PET-OMat-S (machine-learned potential) predicts that Sc6ZnS2 (P-62m) (P-62m-ordered, unlike-pair fraction 67%) has an energy relative to the P-62m ordering with 0% unlike pairs of -18.13 meV per atom.